Computed values

H-covered Si(001)-2×1, strained by +1.5% in its plane, reaction Sn (second layer) + Si (top layer) → Sn (top layer) + Si (second layer) (direct exchange between the top two layers; the two bonded atoms swap places directly, with no adatom or vacancy to help), 2.44 nm² cell / HSE06-D3(BJ)//r²SCAN+rVV10 (remark: not checked against measurements) / energy change of the reaction 0.11 eV